{"compound": "AlN (aluminum nitride)", "system": "Be_{Al}–Si_{Al} center, charge +1, spin 1/2, about Cs symmetry, nucleus: N with 3 Al at 1.89 Å, with the most spin", "method": "hybrid DFT (HSE06)", "isotropic ¹⁴N hyperfine coupling a [MHz]": 21.7, "axial ¹⁴N hyperfine coupling b (A∥ = a + 2b) [MHz]": 35.4, "quadrupole coupling eQVzz/h of ¹⁴N [MHz]": 5.80, "field-gradient asymmetry η": 0.00, "net spin on the atom (in its Voronoi cell) [electrons]": 0.770, "net s spin on the atom (in its PAW sphere) [electrons]": 0.017}